Calculated properties

## rhombohedral MgSbSe3 [R-3]
SevenNet-0+D3(BJ) (machine-learned potential) results
B0: 24 GPa

## cubic CaY2O4 [Fd-3m], in the CaLa2O4 lattice
PBEsol results
B0: 56 GPa

## orthorhombic IrCuN4 [Cmmm]
SevenNet-l3i5 (machine-learned potential) results
B0: 165 GPa

## tetragonal AuAl8 [I4/mmm]
MACE-MPA-0 (machine-learned potential) results
B0: 86 GPa

## rhombohedral Ga7AlP4As4 [R3m]
SevenNet-l3i5 (machine-learned potential) results
B0: 65 GPa

## PdAu5Ni4 [Cmmm]
r2SCAN results
B0: 169 GPa

## tetragonal Ni4Ag [I4/m]
SevenNet-l3i5 (machine-learned potential) results
B0: 184 GPa

## tetragonal La2TbAg [P4/mmm]
MACE-MPA-0 (machine-learned potential) results
B0: 36 GPa

## CuCNSe [P63mc]
SevenNet-0 (machine-learned potential) results
B0: 32 GPa

## TaPtGe [Pnma]
PET-OMat-S (machine-learned potential) results
B0: 188 GPa

## tetragonal ordered SrTe0.25Se0.75 [P4/mmm]
SevenNet-0 (machine-learned potential) results
B0: 37 GPa

## tetragonal Cd4MnS4Se [I-4], FM ordering
PBEsol results
B0: 61 GPa

## rhombohedral Cd2Hg2SSe3 [R3m]
PET-MAD-S 1.6 (machine-learned potential) results
B0: 50 GPa

## GdYIn2Al4 [P4/mmm]
PBEsol results
B0: 72 GPa

## hexagonal BaAl2Ga2O7 [P63/m], pressurized to 4.5 GPa
HSEsol results
B0: 186 GPa

## Ba3SSe2 [P-3m1]
LDA results
B0: 46 GPa

## cubic TiIrCoCu [F-43m], in the TiIrCoAl lattice
PBEsol results
B0: 188 GPa

## tetragonal ScMnSi [P4/nmm]
r2SCAN results
B0: 116 GPa

## Sc2OsAu [P4/mmm]
HSE06 results
B0: 133 GPa

## cubic PuSi3 [Pm-3m]
PBEsol results
remark: not the ground state
B0: 111 GPa

## orthorhombic NbIr2Ru [Cmcm]
MACE-MPA-0 (machine-learned potential) results
B0: 343 GPa

## trigonal HgBe7S6Se2 [P3m1]
PET-OMat-S (machine-learned potential) results
B0: 79 GPa

## tetragonal Sc2Ti2MoAl3 [I-4m2]
PET-OMat-S (machine-learned potential) results
B0: 104 GPa

## orthorhombic PdSnS [Pca21]
PET-OMat-S (machine-learned potential) results
B0: 93 GPa

## cubic Ba2AlTaO6 [Fm-3m]
SevenNet-0 (machine-learned potential) results
B0: 155 GPa

## monoclinic HfTi2PdNi3As4 [Pm]
PBEsol results
B0: 152 GPa

## cubic NiAl2 [Fm-3m]
r2SCAN results
B0: 122 GPa

## rhombohedral PtV2Ge4 [R-3m]
MACE-MPA-0 (machine-learned potential) results
B0: 121 GPa

## cubic FeCo2Zn [Fm-3m]
HISS results
B0: 122 GPa

## monoclinic InGaAl4As4P2 [Cm]
MACE-MPA-0+D3(BJ) (machine-learned potential) results
B0: 85 GPa

## trigonal Ga2Al4As3Sb3 [P3m1]
r2SCAN results
B0: 62 GPa

## MgZrPd [P-62m]
HSE06 results
B0: 108 GPa